Simulation summary

- rhombohedral Rb3Sc3NpS8 (space group R-3m, rhombohedral): r2SCAN+rVV10 shifted to the HSE06 gap refractive index at long wavelengths 2.13, electronic permittivity 4.53, refractive index at 589 nm 2.21, birefringence at long wavelengths 0.147, birefringence at 589 nm 0.179, Abbe number 19
- monoclinic PbMn(PO4)2 (space group C2/m, monoclinic): r2SCAN+U gap slope with pressure 52.5 meV/GPa, calculated gap slope with log volume -3.88 eV, calculated least direct gap slope with log volume -3.30 eV, log moment slope with log volume 0.25, hydrostatic bulk modulus 74.1 GPa
- tetragonal Ga2SnBi2 (space group I4/mmm, tetragonal): r2SCAN+rVV10 field gradient Vzz (Bi) 15.7 ×10²¹ V/m², field gradient's asymmetry (Bi) 0.00, quadrupole coupling size (Bi) 160 MHz, highest NQR line (Bi) 26.7 MHz
- orthorhombic Ba2AlSi (space group Amm2, orthorhombic): DFT (r2SCAN) interband ε2 (3 eV) 12, interband ε2 (5 eV) 5.4